Compound	Space group	Case	Functional	Heat of formation [eV atom⁻¹]
Hf2PdC	Cmcm, no. 63	-	PBEsol	-0.80
NaTh2N3	P63/mmc	-	r2SCAN	-1.43
Hg2In8SnSe3S13	R3m, no. 160	-	r²SCAN+rVV10	-0.66
Zn2BPN4	I-4, no. 82	-	r2SCAN	-0.66
PdAg4Au7	P3m1	-	r2SCAN	-0.07
NaCaNd3GeS4	Cm, no. 8	-	r2SCAN	-1.94
Ir3Cu	P63/mmc	no spin	r2SCAN	0.21
MgCrN2	C2/c	-	r2SCAN	-0.75
Nb5Te	Cmmm, no. 65	-	r2SCAN	-0.10
InSn4Te2	R3m, no. 160	-	r2SCAN	-0.18
Nd3TaN4	C2/c	-	r2SCAN	-1.49
Ba4LaSbSe4	I4/m, no. 87	-	r²SCANh	-2.23
BiScSnO6	Pnc2, no. 30	-	r²SCAN+rVV10	-2.11
PbMg7S8	F-43m, no. 216	-	HSE06	-1.37
AgHg11Cd15Te20Se6	R3m, no. 160	spin polarization neglected	r²SCAN+rVV10	-0.35
copper(I) perrhenate	Pbcn, no. 60	-	r²SCAN+U+rVV10	-1.47